compound, space group, case, theory, net magnetic moment of the simulation cell (spin only) [μB], maximum site-projected spin moment [μB]
Al1 Ga3 O6, R3, "Va_Ga^× center (site 1 of 3), 40-atom simulation cell", r²SCAN, 3, 0.492